First-principles data

| Formula | Space group | Case | Theory | net magnetic moment μ [μ_B/atom] |
|---|---|---|---|---|
| (100) Na3VBr6 surface | C2 | 13.4 Å film | hybrid DFT (HSE06) | 0.20 |
| (001) PtNi2 surface | I41/amd | 5.5 Å film | hybrid DFT (HSE06) | 0.77 |
| Pt3Pd2 | - | (110)-oriented slab, about 8 Å thick ({100} on the underlying cubic axes), with Ni for the outermost Pd | DFT (LDA) | 0.31 |
| Ir4Co6NiPtAl4 | Fmmm | - | SOGGA | 0.60 |